Simulation summary

PBEsol on HSE06 geometries run on corundum (aluminium oxide), Ta_i, defect charge +2, electron spin 1/2, point symmetry close to Ci (remark: this charge is never the stable one) finished: total spin population on the Al atoms = 0.06 electrons, total spin population on the O atoms = 0.30 electrons, total spin population on the Ta atoms = 0.64 electrons